Simulation summary

HSE06+SOC run on K2CuNbSe4 [Fddd, #70], electrons finished: thermoelectric power (TEP) at 900 K with doping of 1e+18 per cubic centimetre = -730 uV/K, thermoelectric power (TEP) at 900 K with doping of 1e+19 per cubic centimetre = -531 uV/K, thermoelectric power (TEP) at 900 K with doping of 1e+20 per cubic centimetre = -334 uV/K, thermoelectric power (TEP) at 900 K with doping of 1e+21 per cubic centimetre = -143 uV/K
r2SCAN meta-GGA run on Ti(PO4)F [C2/c, #15] finished: volume per atom = 12.0 Å³ per atom
r2SCAN+rVV10 run on PtO2N2 [R-3m] finished: mean force-constant self-term for Pt = 673 N/m, mean force-constant self-term for O = 279 N/m, mean force-constant self-term for N = 807 N/m
r2SCAN+SOC run on Ba2HfZrS6 [Fm-3m, #225], holes (remark: The undoped crystal's own electrons and holes change the coefficient by 10 μV/K or more up to 10¹⁹ per cm³ at 900 K, and the second set's often at heavier doping and lower temperature too. Those values, of which some even have their sign reversed, hang on the gap, and on giving electrons and holes the same relaxation time. r2SCAN usually makes a gap too narrow. HSE06 gives these bands a gap of 1.25 eV) finished: thermoelectric power (TEP) at 900 K with doping of 1e+18 per cubic centimetre = -55 uV/K, thermoelectric power (TEP) at 900 K with doping of 1e+19 per cubic centimetre = 512 uV/K, thermoelectric power (TEP) at 900 K with doping of 1e+20 per cubic centimetre = 368 uV/K, thermoelectric power (TEP) at 900 K with doping of 1e+21 per cubic centimetre = 176 uV/K